Calculated properties

DFT-r2SCAN run on Hf2TiRh2NiAl3 (space group Amm2), neutral Al-on-Rh antisite, 27-atom cell finished: density of states within about 0.4 eV of the Fermi energy = 0.397 states/eV per atom
DFT (LDA) run on La2Cu4GeSb3 (space group P-4m2) finished: density of states within about 0.4 eV of the Fermi energy = 0.219 states/eV per atom
DFT-r2SCAN run on PtPd2Au (space group C2/m) finished: density of states within about 0.4 eV of the Fermi energy = 1.209 states/eV per atom
DFT-HSE06 run on CaMg6Y2 (space group P-31m), neutral Mg interstitial, 54-atom cell finished: density of states within about 0.4 eV of the Fermi energy = 0.666 states/eV per atom
DFT-r2SCAN run on SnSi6C (space group P3m1), neutral vacant Si site (site 2 of 6), 32 atoms per supercell finished: density of states within about 0.4 eV of the Fermi energy = 0.190 states/eV per atom
DFT-PBEsol run on NaBa3Ru2O9 (space group P-3m1), neutral C interstitial, 30 atoms per supercell finished: density of states within about 0.4 eV of the Fermi energy = 0.481 states/eV per atom
HISS run on NiAuIn4 (space group P4/mmm), neutral vacant In site, 24 atoms per supercell finished: density of states within about 0.4 eV of the Fermi energy = 0.315 states/eV per atom
MGGAC run on TaNb6C2N5 (space group P-6m2), Pb substituting for Nb (site 1 of 3), 16.7% Pb finished: density of states within about 0.4 eV of the Fermi energy = 0.379 states/eV per atom
r2SCAN+SOC run on tetragonal YC2 (space group I4/mmm), Lu substituting for Y, 1 in 8 finished: density of states within about 0.4 eV of the Fermi energy = 0.247 states/eV per atom
DFT (LDA) run on Y5Ge3C (space group P6_3/mcm) finished: density of states within about 0.4 eV of the Fermi energy = 0.567 states/eV per atom
r2SCAN+SOC run on LaY5As6 (space group C2/m) finished: density of states within about 0.4 eV of the Fermi energy = 0.080 states/eV per atom
r2SCAN-L run on TiNbMo14 (space group Cmmm), neutral Nb-on-Mo antisite defect (site 3 of 6), 32 atoms per supercell finished: density of states within about 0.4 eV of the Fermi energy = 0.570 states/eV per atom
BEEF-vdW run on K2IrBr6 (space group C2/m) finished: density of states within about 0.4 eV of the Fermi energy = 0.647 states/eV per atom, spin polarization near E_F = -30.37 %, largest single-site spin moment (m_max) = 0.553 Bohr magnetons
SG4 run on ZrSeTe (space group Cm) finished: density of states within about 0.4 eV of the Fermi energy = 0.258 states/eV per atom
DFT-HSE06 run on CaHfCu4Al2 (space group P-6m2), W incorporated on the Hf sublattice, 1/4 substitution finished: density of states within about 0.4 eV of the Fermi energy = 0.325 states/eV per atom
DFT-PBEsol run on NiAg8 (space group I4/mmm), Pd substituting for Ag (next to 10 Ag and 2 Ni), 1 in 24 finished: density of states within about 0.4 eV of the Fermi energy = 0.505 states/eV per atom